tetragonal Fe2 Ir1 Mn1 (I4/mmm, tetragonal) / DFT (r2SCAN) / DOS(E_F) (with SOC): 0.50 per eV per atom / cohesive energy with SOC: 4.87 eV atom⁻¹
hexagonal lanthanum tristannide (P63/mmc, hexagonal) / DFT (r2SCAN) / DOS(E_F) (with SOC): 0.55 per eV per atom
Ta8CN7 (Fm-3m) / DFT (r2SCAN) / DOS(E_F) (with SOC): 0.39 per eV per atom / cohesive energy with SOC: 7.27 eV atom⁻¹
Mg3Pt4B3 (I-43d) / DFT (r2SCAN) / DOS(E_F) (with SOC): 0.13 per eV per atom / cohesive energy with SOC: 4.98 eV atom⁻¹
tetragonal Hf8 Pd3 Rh1 (P4/mmm, tetragonal) / DFT (r2SCAN) / DOS(E_F) (with SOC): 0.65 per eV per atom
orthorhombic Ag6 Ca3 Sn5 (Immm, orthorhombic) / DFT (r2SCAN) / DOS(E_F) (with SOC): 0.39 per eV per atom
tetragonal Ga1 Mn1 Pd1 Pt1 (I-4m2, tetragonal) / DFT (r2SCAN) / DOS(E_F) (with SOC): 0.29 per eV per atom
orthorhombic Cu4 Mn1 Pt5 (Pmma, orthorhombic) / DFT (r2SCAN) / DOS(E_F) (with SOC): 0.53 per eV per atom / cohesive energy with SOC: 4.69 eV atom⁻¹
monoclinic Sb7 Sn1 (Pm, monoclinic) / r2SCAN+rVV10 / DOS(E_F) (with SOC): 0.26 per eV per atom
RaZnAm2S5 (I4/mcm) / DFT (r2SCAN) / DOS(E_F) (with SOC): 0.90 per eV per atom
orthorhombic Cd1 Ni1 Th1 (Cmcm, orthorhombic) / DFT (r2SCAN) / DOS(E_F) (with SOC): 0.46 per eV per atom
monoclinic Pd1 Pt1 Si2 (P21/m, monoclinic) / DFT (r2SCAN) / DOS(E_F) (with SOC): 0.24 per eV per atom
monoclinic Na1 O12 Pu4 (C2/m, monoclinic) / DFT (r2SCAN) / DOS(E_F) (with SOC): 0.12 per eV per atom
hexagonal B1 Ga3 Ta5 (P63/mcm, hexagonal) / DFT (r2SCAN) / DOS(E_F) (with SOC): 0.25 per eV per atom
rhombohedral As1 C1 Ta2 (R3m, rhombohedral) / DFT (r2SCAN) / DOS(E_F) (with SOC): 0.40 per eV per atom
Fe2Pt3Ag (P4/mmm) / DFT (r2SCAN) / DOS(E_F) (with SOC): 0.67 per eV per atom
tetragonal Ir1 Mg4 Zn1 (I4/mcm, tetragonal) / DFT (r2SCAN) / DOS(E_F) (with SOC): 0.42 per eV per atom / cohesive energy with SOC: 2.68 eV atom⁻¹
orthorhombic Ga8 Ni3 Pt2 (Cmmm, orthorhombic) / DFT (r2SCAN) / DOS(E_F) (with SOC): 0.37 per eV per atom
cubic Pd12 W1 (Im-3, cubic) / DFT (r2SCAN) / DOS(E_F) (with SOC): 0.71 per eV per atom
monoclinic Bi1 Pd6 Sb1 Sr2 (C2/m, monoclinic) / DFT (r2SCAN) / DOS(E_F) (with SOC): 0.41 per eV per atom
TaMnSi (Amm2) / DFT (r2SCAN) / DOS(E_F) (with SOC): 0.51 per eV per atom / cohesive energy with SOC: 5.69 eV atom⁻¹
rhombohedral P1 Pt6 Y2 (R-3m, rhombohedral) / DFT (r2SCAN) / DOS(E_F) (with SOC): 0.26 per eV per atom / cohesive energy with SOC: 5.78 eV atom⁻¹
Ag5Te4 (I4/m) / DFT (r2SCAN) / DOS(E_F) (with SOC): 0.40 per eV per atom
orthorhombic Al6 Cu6 Hf1 (Immm, orthorhombic) / DFT (r2SCAN) / DOS(E_F) (with SOC): 0.30 per eV per atom / cohesive energy with SOC: 4.26 eV atom⁻¹